Computed values

amorphous SiO$_{2}$ surface at a coverage of 4.1 Si-CH$_{3}$ groups per nm², C atom (in C2H6Al; bonded to 3 H and Al; one of 2 alike) of reacted AlMe3 (split into C2H6Al (on O) and CH3 (on Si)), adsorption density 0.69 nm⁻²; PBEsol ΔSCF on r2SCAN+rVV10 geometries (remark: its lab check passed, but had no case like this; one small patch, and a learned potential made the glass; other products may be lower); core-level C 1s binding energy (from the vacuum level of the adsorbate-free surface, calibrated to one measured line): 289.00 eV
OH-terminated m-HfO$_{2}$($\bar{1}$11) (terminal OH: 2.3 nm⁻², bridging OH: 2.3 nm⁻²), C atom (in C3H9HfNO; bonded to 2 H, N and C) of the adsorbed product of the step (O)2Hf(NEtMe)2* + H2O → (O)2Hf(NEtMe)(OH)* + HNEtMe (earlier: Hf(NEtMe)4 binds at O-H and loses NEtMe as HNEtMe, then the grafted group loses NEtMe as HNEtMe to another O-H), adsorption density 0.76 nm⁻²; PBEsol ΔSCF on r2SCAN+rVV10 geometries (remark: its lab check passed, but had no case like this; the product may have lower forms); core-level C 1s binding energy (from the vacuum level of the adsorbate-free surface, calibrated to one measured line): 290.77 eV
clean Ru(0001) surface, C atom (in C6H5S; bonded to H and 2 C, and to Ru of the surface; C-C 1.44 Å, C-surface Ru 2.18 Å; one of 2 alike) of reacted PhSH (split into C6H5S (on Ru) and H (on Ru)), adsorption density 0.99 nm⁻²; r2SCAN ΔSCF on r2SCAN+rVV10 geometries (remark: its lab check passed, but had no case like this; other products may be lower); core-level C 1s binding energy (from the Fermi level, calibrated to one measured line): 284.20 eV